{"formula": "Ga3SiCN3", "sg": "Pm", "xc": "r2SCAN, without spin-orbit coupling, over all directions", "electron effective mass [mₑ]": 0.26}
{"formula": "tin sesquioxide", "sg": "R-3", "xc": "r2SCAN", "electron effective mass [mₑ]": 1.24}
{"formula": "lanthanum zirconate pyrochlore", "xc": "HSE06 with spin-orbit coupling where it matters, over all directions", "electron effective mass [mₑ]": 1.01}
{"formula": "Ti3SnO8", "sg": "Immm", "xc": "HSE06 with spin-orbit coupling where it matters", "electron effective mass [mₑ]": 0.94}
{"formula": "Na2SnTeO6", "sg": "P21/c", "xc": "r2SCAN, without spin-orbit coupling, over all directions", "electron effective mass [mₑ]": 0.49}
{"formula": "BiIn8Ga16Al7O48", "sg": "C2", "xc": "r2SCAN, without spin-orbit coupling, over all directions", "electron effective mass [mₑ]": 0.39}
{"formula": "wurtzite-derived Zn3MoN4", "xc": "HSE06 with spin-orbit coupling where it matters, over all directions", "electron effective mass [mₑ]": 2.04}
{"formula": "ZnAlAsS", "sg": "Pmm2", "xc": "r2SCAN, without spin-orbit coupling, over all directions", "electron effective mass [mₑ]": 0.30}
{"formula": "beta-Al2TiO5", "sg": "Cmcm", "xc": "HSE06 with spin-orbit coupling where it matters, over all directions", "electron effective mass [mₑ]": 2.78}
{"formula": "Sr2ZnUO6", "sg": "P21/c", "xc": "HSE06 with spin-orbit coupling where it matters, over all directions", "remark": "or more", "electron effective mass [mₑ]": 50.00}
{"formula": "Ba6Al2O8(O2)", "sg": "I4/m", "xc": "HSE06 with spin-orbit coupling where it matters, over all directions", "electron effective mass [mₑ]": 1.21}
{"formula": "MgGa2SiN4", "sg": "I-42m", "xc": "HSE06 with spin-orbit coupling where it matters, over all directions", "electron effective mass [mₑ]": 0.30}
{"formula": "spinel magnesium orthogermanate", "xc": "r2SCAN+rVV10", "electron effective mass [mₑ]": 0.36}
{"formula": "Cu2MgSiSeS3", "sg": "Cm", "xc": "r2SCAN, without spin-orbit coupling, over all directions", "electron effective mass [mₑ]": 0.28}
{"formula": "MgCd3S4", "sg": "P-43m", "xc": "r2SCAN, without spin-orbit coupling, over all directions", "electron effective mass [mₑ]": 0.21}
{"formula": "TlBS2", "sg": "R-3m", "xc": "r2SCAN, without spin-orbit coupling, over all directions", "electron effective mass [mₑ]": 1.18}
{"formula": "ZnIn2GeN4", "sg": "I-42m", "xc": "r2SCAN, without spin-orbit coupling, over all directions", "electron effective mass [mₑ]": 0.10}
{"formula": "ordered CdSe0.25S0.75", "sg": "Pmn2_1", "xc": "r2SCAN+rVV10, without spin-orbit coupling, over all directions", "electron effective mass [mₑ]": 0.15}
{"formula": "Ga8O5(BO4)(BO3)3", "sg": "Cm", "xc": "HSE06 with spin-orbit coupling where it matters, over all directions", "electron effective mass [mₑ]": 0.44}
{"formula": "Pr2VO4(AsO4)", "sg": "I-4m2", "xc": "HSE06 with spin-orbit coupling where it matters, over all directions", "remark": "without spin-orbit coupling", "electron effective mass [mₑ]": 1.86}
{"formula": "Ho3CrO6", "sg": "R-3", "xc": "r2SCAN+rVV10", "electron effective mass [mₑ]": 3.29}
{"formula": "Cd2Ga2O5", "sg": "R3m", "xc": "HSE06 with spin-orbit coupling where it matters, over all directions", "electron effective mass [mₑ]": 0.23}
{"formula": "Ho2Mn2O7", "sg": "Fd-3m", "xc": "r2SCAN+rVV10", "electron effective mass [mₑ]": 1.11}
{"formula": "chalcopyrite AgGaS2", "sg": "I-42d", "xc": "r2SCAN, without spin-orbit coupling, over all directions", "electron effective mass [mₑ]": 0.19}
{"formula": "ordered Mg0.75Zn0.25O", "sg": "Pm-3m", "xc": "r2SCAN, without spin-orbit coupling, over all directions", "electron effective mass [mₑ]": 0.31}
{"formula": "GaTa3O9", "sg": "C2/c", "xc": "HSE06 with spin-orbit coupling where it matters, over all directions", "electron effective mass [mₑ]": 2.19}
{"formula": "Lu3AlO6", "sg": "R-3", "xc": "r2SCAN+rVV10", "electron effective mass [mₑ]": 0.41}
{"formula": "Ga2GeTe", "sg": "I-42d", "case": "carriers: electrons", "xc": "HSE06 with spin-orbit coupling where it matters", "electron effective mass [mₑ]": 0.06}
{"formula": "TlY3O6", "sg": "Ia-3", "case": "carriers: electrons", "xc": "HSE06 with spin-orbit coupling where it matters, over all directions", "electron effective mass [mₑ]": 0.37}
{"formula": "orthorhombic calcium zirconate", "sg": "Pnma", "xc": "HSE06 with spin-orbit coupling where it matters, over all directions", "electron effective mass [mₑ]": 0.91}
{"formula": "Ba3In2O6", "sg": "I4/mmm", "xc": "r2SCAN", "electron effective mass [mₑ]": 0.39}
{"formula": "ordered MgGe0.5Si0.5N2", "sg": "Pmn2_1", "xc": "r2SCAN", "electron effective mass [mₑ]": 0.32}